Calculated properties

Within HSE06 + SOC, hole carriers in Al2GaInO6 (C2/c) is found to have a highest power factor over relaxation time (300 K) of 7.7 ×10¹⁰ W/(m K² s), a highest power factor over relaxation time (600 K) of 11 ×10¹⁰ W/(m K² s) and a highest power factor over relaxation time (900 K) of 11 ×10¹⁰ W/(m K² s).

Within r2SCAN + SOC, n-type carriers in PuBr3-type dysprosium chloride is found to have a highest power factor over relaxation time (300 K) of 4.8 ×10¹⁰ W/(m K² s), a highest power factor over relaxation time (600 K) of 13 ×10¹⁰ W/(m K² s) and a highest power factor over relaxation time (900 K) of 25 ×10¹⁰ W/(m K² s).